DFT results

Within PBE0, SnTi3Si4S16 [I-4m2] (remark: doubtful: it includes the strain energy of another functional's geometry) is found to have a ΔE_mix vs. P-4m2 SnSiS4 and P-4m2 TiSiS4 of 0.842 meV per atom.
Within LAK, SnTiSi2S8 [P-42m] (remark: doubtful: it includes the strain energy of another functional's geometry) is found to have a ΔE_mix vs. P-4m2 SnSiS4 and P-4m2 TiSiS4 of 6.253 meV per atom.
Within PET-MAD-S 1.6+D3(BJ) (machine-learned potential), Sn3TiSi4S16 [I-4m2] (remark: doubtful: the cell and its end members may not have kept one structure) is found to have a ΔE_mix vs. P-4m2 SnSiS4 and P-4m2 TiSiS4 of -2.173 meV per atom.